amorphous In-Ga-Zn oxide (In:Ga:Zn = 1:2:1), O atom (neighbours Ga at 1.94 Å (which has 5 O), Ga at 1.98 Å (5 O), Zn at 1.99 Å (4 O), Zn at 2.48 Å (4 O); 2.53 Å from the defect) at an O vacancy (charge 0; the missing O was bonded to 1 In and 2 Zn; nearest metals Zn at 1.6 Å, In at 1.6 Å, Zn at 1.9 Å, Ga at 3.4 Å and Ga at 3.6 Å); LAK with a full core hole on r²SCAN geometries (remark: such values missed their lab check; a learned potential made the glass); O K-edge NEXAFS onset shift referenced to the same atom without the defect -0.68 eV; O K-edge XAS centroid shift vs. the same atom in the defect-free structure -0.16 eV
amorphous indium-zinc oxide (1:5 In:Zn), O atom (neighbours Zn at 1.91 Å (which has 3 O), Zn at 2.07 Å (4 O), Zn at 2.14 Å (4 O), In at 2.14 Å (5 O); 2.35 Å from the defect) at an O vacancy (charge +2; the missing O was bonded to 1 In and 3 Zn; nearest metals Zn at 1.7 Å, Zn at 1.9 Å, Zn at 2.5 Å, In at 2.7 Å and Zn at 3.3 Å); LAK with a full core hole on r²SCAN geometries (remark: such values missed their lab check; a learned potential made the glass; includes a lasting rearrangement of the glass); O K-edge NEXAFS onset shift referenced to the same atom without the defect 0.17 eV; O K-edge XAS centroid shift vs. the same atom in the defect-free structure -0.26 eV
amorphous gallium-zinc oxide (5:1 Ga:Zn), O atom (of a hydroxyl; neighbours Ga at 1.85 Å (which has 4 O), Zn at 2.12 Å (4 O); H at 0.982 Å; 0.98 Å from the defect) at interstitial H (charge +1; as a hydroxyl; nearest metals Ga at 2.3 Å, Zn at 2.4 Å, Zn at 2.8 Å, Ga at 3.0 Å and Ga at 3.3 Å); r²SCAN with half a core hole (remark: such values missed their lab check; a learned potential made the glass); O K-edge NEXAFS onset shift referenced to the same atom without the defect 1.72 eV; O K-edge XAS centroid shift vs. the same atom in the defect-free structure 0.98 eV
am-Ga$_{2}$O$_{3}$, O atom (neighbours Ga at 1.86 Å (which has 4 O), Ga at 1.87 Å (4 O), Ga at 1.92 Å (4 O); 2.36 Å from the defect) at an O vacancy (charge 0; the missing O was bonded to 3 Ga; nearest metals Ga at 1.6 Å, Ga at 1.8 Å, Ga at 2.1 Å, Ga at 3.1 Å and Ga at 3.3 Å); r²SCAN with a full core hole (remark: such values missed their lab check; a learned potential made the glass); O K-edge NEXAFS onset shift referenced to the same atom without the defect -0.27 eV; O K-edge XAS centroid shift vs. the same atom in the defect-free structure -0.07 eV
amorphous In-Ga-Zn oxide (In:Ga:Zn = 1:3:2), O atom (neighbours Zn at 1.93 Å (which has 5 O), Ga at 1.94 Å (3 O), Zn at 2.10 Å (4 O), Zn at 2.10 Å (4 O); 3.27 Å from the defect) at an O vacancy (charge 0; the missing O was bonded to 2 Ga and 2 Zn; nearest metals Zn at 1.5 Å, Ga at 1.5 Å, Zn at 2.3 Å, Ga at 2.3 Å and Ga at 3.5 Å); LAK with a full core hole on r²SCAN geometries (remark: such values missed their lab check; a learned potential made the glass); O K-edge NEXAFS onset shift referenced to the same atom without the defect -0.36 eV; O K-edge XAS centroid shift vs. the same atom in the defect-free structure 0.10 eV
a-In–Ga–Zn–O with cation ratio In:Ga:Zn = 2:1:1, O atom (of those within 4 Å) whose 1s level changes most at an O vacancy (charge 0); LAK with a full core hole on r²SCAN geometries (remark: such values missed their lab check; a learned potential made the glass; some sites may ionize in a larger cell; some sites include a lasting rearrangement of the glass); O K-edge XAS onset shift vs. the same atom without the defect (mean of the 3 sites with 3 In and 1 Zn nearest neighbors) -0.05 eV; O K-edge XANES onset-energy shift relative to the defect-free host at the same atom, averaged over the 3 sites coordinated by 4 In -0.18 eV; edge-onset shift of the O K-edge X-ray absorption, same atom with versus without the defect, mean over 3 sites bonded to 1 In, 1 Ga and 2 Zn -0.22 eV; site-averaged oxygen K-edge X-ray absorption centroid shift (33 sites, each referenced to the same atom without the defect) -0.03 eV; defect-induced shift of the O K-edge XAS centroid for the same atom (lowest of 33 sites) -0.50 eV; O K-edge XAS center-of-mass shift relative to the same atom with no defect (top of the range over 33 sites) 0.52 eV
amorphous In-Zn oxide (In:Zn = 1:3), O atom (of a hydroxyl; neighbours Zn at 2.07 Å (which has 4 O), In at 2.22 Å (6 O), In at 2.35 Å (6 O); H at 0.974 Å; 0.97 Å from the defect) at interstitial H (charge +1; as a hydroxyl; nearest metals Zn at 2.4 Å, In at 2.5 Å, Zn at 2.5 Å, In at 2.6 Å and Zn at 3.0 Å); r²SCAN with half a core hole (remark: such values missed their lab check; a learned potential made the glass); O K-edge NEXAFS onset shift referenced to the same atom without the defect 2.26 eV; O K-edge XAS centroid shift vs. the same atom in the defect-free structure 1.34 eV
amorphous indium-gallium oxide (1:2 In:Ga), O atom (neighbours Ga at 1.91 Å (which has 4 O), Ga at 1.93 Å (5 O), In at 2.05 Å (5 O); 1.44 Å from the defect) at an O vacancy (charge +2; the missing O was bonded to 1 In and 2 Ga; nearest metals Ga at 1.7 Å, Ga at 2.0 Å, In at 2.5 Å, Ga at 3.0 Å and Ga at 3.0 Å); r²SCAN with a full core hole (remark: such values missed their lab check; a learned potential made the glass); O K-edge NEXAFS onset shift referenced to the same atom without the defect 0.51 eV; O K-edge XAS centroid shift vs. the same atom in the defect-free structure -0.03 eV
amorphous indium-zinc oxide (1:2 In:Zn), O atom (of a hydroxyl; neighbours Zn at 2.02 Å (which has 4 O), In at 2.15 Å (6 O), In at 2.26 Å (6 O); H at 1.003 Å; 1.0 Å from the defect) at interstitial H (charge +1; as a hydroxyl; nearest metals Zn at 2.2 Å, Zn at 2.5 Å, In at 2.6 Å, In at 2.6 Å and In at 2.8 Å); r²SCAN with a full core hole (remark: such values missed their lab check; a learned potential made the glass); O K-edge NEXAFS onset shift referenced to the same atom without the defect 2.10 eV; O K-edge XAS centroid shift vs. the same atom in the defect-free structure 0.98 eV
a-In–Ga–Zn–O with cation ratio In:Ga:Zn = 3:2:1, O atom (neighbours Ga at 1.83 Å (which has 4 O), Zn at 2.00 Å (5 O), In at 2.38 Å (6 O), In at 2.38 Å (5 O); 2.33 Å from the defect) at an O vacancy (charge +2; the missing O was bonded to 1 In, 1 Ga and 2 Zn; nearest metals Ga at 2.3 Å, Zn at 2.3 Å, Zn at 2.5 Å, In at 2.6 Å and Zn at 3.1 Å); r²SCAN with a full core hole (remark: such values missed their lab check; a learned potential made the glass); O K-edge NEXAFS onset shift referenced to the same atom without the defect 0.08 eV; O K-edge XAS centroid shift vs. the same atom in the defect-free structure -0.34 eV
amorphous gallium-zinc oxide (1:5 Ga:Zn), O atom (of a hydroxyl; neighbours Ga at 1.93 Å (which has 4 O), Zn at 2.07 Å (4 O), Zn at 2.31 Å (5 O); H at 0.969 Å; 0.97 Å from the defect) at interstitial H (charge +1; as a hydroxyl; nearest metals Ga at 2.5 Å, Zn at 2.6 Å, Zn at 2.9 Å, Zn at 2.9 Å and Zn at 3.0 Å); r²SCAN with a full core hole (remark: such values missed their lab check; a learned potential made the glass); O K-edge NEXAFS onset shift referenced to the same atom without the defect 1.89 eV; O K-edge XAS centroid shift vs. the same atom in the defect-free structure 0.99 eV
amorphous In-Ga-Zn oxide (In:Ga:Zn = 1:3:6), O atom (neighbours Zn at 1.97 Å (which has 4 O), Zn at 2.04 Å (4 O), In at 2.09 Å (5 O), In at 2.33 Å (6 O); 2.45 Å from the defect) at an O vacancy (charge 0; the missing O was bonded to 1 Ga and 3 Zn; nearest metals Ga at 1.4 Å, Zn at 1.7 Å, Zn at 1.8 Å, Zn at 2.5 Å and Zn at 3.5 Å); r²SCAN with half a core hole (remark: such values missed their lab check; a learned potential made the glass); O K-edge NEXAFS onset shift referenced to the same atom without the defect -0.02 eV; O K-edge XAS centroid shift vs. the same atom in the defect-free structure 0.03 eV
a-In–Ga–Zn–O with cation ratio In:Ga:Zn = 2:1:2, O atom (of a hydroxyl; neighbours Zn at 1.96 Å (which has 4 O), Zn at 1.96 Å (4 O), Zn at 2.19 Å (5 O); H at 0.978 Å; 0.98 Å from the defect) at interstitial H (charge +1; as a hydroxyl; nearest metals Zn at 2.4 Å, Zn at 2.5 Å, Zn at 2.5 Å, In at 2.6 Å and In at 3.0 Å); r²SCAN with a full core hole (remark: such values missed their lab check; a learned potential made the glass; includes a lasting rearrangement of the glass); O K-edge NEXAFS onset shift referenced to the same atom without the defect 1.78 eV; O K-edge XAS centroid shift vs. the same atom in the defect-free structure 1.00 eV
a-In–Ga–Zn–O with cation ratio In:Ga:Zn = 4:2:3, O atom (neighbours Ga at 1.90 Å (which has 4 O), Zn at 1.96 Å (4 O), In at 2.13 Å (5 O), Zn at 2.14 Å (4 O); 2.1 Å from the defect) at an O vacancy (charge +2; the missing O was bonded to 1 Ga and 2 Zn; nearest metals Zn at 2.0 Å, Ga at 2.1 Å, Zn at 2.3 Å, In at 3.5 Å and Ga at 3.6 Å); LAK with a full core hole on r²SCAN geometries (remark: such values missed their lab check; a learned potential made the glass); O K-edge NEXAFS onset shift referenced to the same atom without the defect 0.90 eV; O K-edge XAS centroid shift vs. the same atom in the defect-free structure -0.42 eV
amorphous gallium-zinc oxide (2:1 Ga:Zn), O atom (of a hydroxyl; neighbours Ga at 1.90 Å (which has 4 O), Ga at 1.93 Å (4 O); H at 1.000 Å; 1.0 Å from the defect) at interstitial H (charge +1; as a hydroxyl; nearest metals Ga at 2.4 Å, Zn at 2.5 Å, Ga at 2.5 Å, Ga at 2.6 Å and Zn at 3.3 Å); r²SCAN with half a core hole (remark: such values missed their lab check; a learned potential made the glass); O K-edge NEXAFS onset shift referenced to the same atom without the defect 2.33 eV; O K-edge XAS centroid shift vs. the same atom in the defect-free structure 1.80 eV
amorphous indium-gallium oxide (1:1 In:Ga), O atom (neighbours Ga at 1.96 Å (which has 4 O), Ga at 2.00 Å (4 O), In at 2.15 Å (5 O), In at 2.23 Å (6 O); 2.98 Å from the defect) at an O vacancy (charge +2; the missing O was bonded to 1 In and 2 Ga; nearest metals In at 2.2 Å, Ga at 2.4 Å, Ga at 2.8 Å, In at 2.9 Å and In at 3.4 Å); r²SCAN with a full core hole (remark: such values missed their lab check; a learned potential made the glass; includes a lasting rearrangement of the glass); O K-edge NEXAFS onset shift referenced to the same atom without the defect 0.46 eV; O K-edge XAS centroid shift vs. the same atom in the defect-free structure 0.14 eV